Calculated properties

Q: What does optB88-vdW//rev-vdW-DF2 give for the reaction BHN(C(CH3)(NCH3))(CH3)* → BN(C(CH3)(NCH3))(CH3)* + H* on Ru(0001) (remark: not checked against measurements)?
A: The reaction energy with each species adsorbed separately is -0.07 eV.